Computed values

DFT (PBEsol) gives the GeSi3 (001) surface in P2/m (6.8 Å layer with hydrogen surface passivation) an E_vac − E_CBM of 3.64 eV.
DFT (r2SCAN) gives S at the N position (site 1 of 4) in GeMg2N4Si in Pc (site fraction 1/16) (remark: doubtful: it includes the strain energy of another functional's geometry) a ΔE_sub of 3.32 eV.
rev-vdW-DF2 gives a freestanding sheet of Ge2SSe in P21/m (4L) a cleaving energy of 0.53 J/m².
DFT (LDA) gives Zn at the Cu position (site 3 of 3) in Cu3PtSn4 in P2/m (dopant: Zn, 16.7%) a DOS within ~0.4 eV of EF of 0.393 states/eV per atom.
PET-OMat-S+D3(BJ) (machine-learned potential) predicts that GaInSe2 in P-3m1 has an average volume per atom of 27.0 A^3/atom.
hybrid DFT (HSE06) predicts that the HfSe4Zr (100) surface in I-4m2 (film thickness 7.9 Å) (remark: doubtful: the cell's symmetry or starting geometry may have kept it from a lower structure) has a theoretical Eg^dir of 1.444 eV.
HSEsol predicts that Al4PAs2Sb in R3m has a theoretical Eg^dir of 1.357 eV.
DFT (PBEsol) gives SnSiO4 in Pmn21 an E_f of -2.12 eV per atom.
DFT (PBE) gives N at the O position (next to 6 Zn) in MgO4Zn3 in R-3m (site fraction 1/16) a lattice constant a of 3.046 angstrom, a c-axis length of 29.91 angstrom, an average of the 6 shortest interatomic distances from the doping site of 2.129 angstrom and a change in average atomic volume of -0.019 %.
PBE0 gives ZnCdAs4 in F222 a theoretical Eg of 1.91 eV.
PET-OMat-S+D3(BJ) (machine-learned potential) predicts that HfSe6Sn2 in C2/m has an E_f of -0.66 eV per atom.
r2SCAN+rVV10 gives the Cu3Au-type MnPt3 (111) surface (film thickness 6.7 Å) a theoretical Eg of 0.00 eV.